Computed values

α-Al2O3, S-on-O substitution, spin-polarized, total moment 0 μB at charge state +4 and 1 μB at charge state +3 by DD-r²SCAN (remark: it has rearranged away from the named sites; one charge is never the lowest (negative U); an unsure charge correction; the carrier changes its orbital on the way; such barriers missed their lab check, and real ones can be far lower) => Marcus activation energy for electron capture by the defect in charge state +4 0.68 eV, ΔE_b for hole capture, q = +3 (classical, from potential energy curves along the configuration coordinate) 0.27 eV, nonradiative hole capture barrier in the Marcus approximation, charge state +3 before capture 0.35 eV